Simulation summary

MnNbCo4 (space group Pmma), 2 + 2 superlattice
functional: PBEsol+DMFT
max. long-lived d moment (PM state): 3.570 μB
largest instantaneous d-shell moment m_inst: 3.729 μB